Mo2TeSe3 (No. 156) was studied in DFT (r2SCAN), where its calculated E_P at the smallest direct gap equals 0.13 eV. Within r2SCAN+rVV10, AlNdCaO4 (No. 63) is found to have a volume of 11.6 Å³/atom. Within hybrid DFT (HSE06), BiGeTe3 (R-3) is found to have a calculated minimum direct energy gap of 0.89 eV. Within r2SCAN0, of the electrons alone, at long wavelengths, Hf2Ba3O7 (No. 139) is found to have an optical birefringence of 0.009 and an index of refraction of 1.946.